Computed values

Calculations on monoclinic tin carbide (Sn7C) (No. 6) with mBEEF yield a N(E) within ~0.2 eV of EF of 0.218 states/eV per atom.

Calculations on rhombohedral yttrium nickel zinc oxide (Y2NiZnO6) (No. 148) with r2SCAN yield a formation energy from the elements of -2.6 eV per atom.

With MACE-MPA-0 (machine-learned potential), we obtain for Co2WAl3 (P-4m2) a B0 of 143 GPa.

Calculations on trigonal lanthanum titanium iron germanide (LaTiFe2Ge2) (No. 164) with SevenNet-l3i5 (machine-learned potential) yield a volume per atom of 17 A^3/atom.

With SevenNet-l3i5 (machine-learned potential), we obtain for HfZrTi2Si8 (Pm) (+1.6% biaxial strain in the (100) plane, other dimensions held) an energy relative to the unstrained structure of 7.194 meV per atom and a mean in-plane stress σ∥ (positive = tensile) of 4.474 GPa.

Calculations on triclinic barium lanthanum ruthenium oxide (Ba2LaRuO6) (No. 2) with M05-2X yield a calculated Eg of 5.8 eV.

Calculations on cubic strontium hafnium tin oxide (Sr2HfSnO6) (No. 225) (at 10 GPa) with r2SCAN yield an effective mass of electrons of 0.37 m0.

Calculations on tetragonal Hf4Ni4TlInSb2 (No. 82) (on the lattice of Hf4Pt4TlInSb2) with MN12-SX yield a calculated smallest direct gap of 0.420 eV.

With B1WC, we obtain for Sn9Ge3Si8 (C2) (+2% uniaxial strain along [001]) a calculated Eg of 0.4 eV.

Calculations on monoclinic tantalum vanadium tungsten carbide (Ta2VWC3) (No. 8) with r2SCAN yield an optical reflectance for 589 nm light of 52.10 %, a n at 589 nm of 3.596 and a n at 193 nm of 2.060.

Calculations on cubic sodium ytterbium fluoride (NaYbF3) (No. 221) with r2SCAN yield a volume per atom of 16 A^3/atom.

With HSE06, we obtain for monoclinic TiSn3S4Te4 (No. 5) (+1.5% biaxial strain in the (100) plane) a N(E) within ~0.4 eV of EF of 0.236 states/eV per atom.

Calculations on orthorhombic titanium niobium cobalt silicide (Ti2NbCoSi4) (No. 47) with vdW-DF2 (remark: doubtful: it relaxed to a cell whose proportions differ from the given one's by over 8%) yield a calculated Eg of 0.0 eV.

With r2SCAN+D3(BJ), we obtain for tetragonal niobium selenide (Nb3Se2) (No. 139) (+3% biaxial strain in the (001) plane) an ε⊥ (normal to the (001) plane) of -1.581 %.

With r2SCAN, we obtain for monoclinic Au2AgCu2In2 intermetallic (No. 12) a volume per atom of 17 A^3/atom.

Calculations on Ti2WSn (Cmcm) with PBEsol yield a volume per atom of 17 A^3/atom.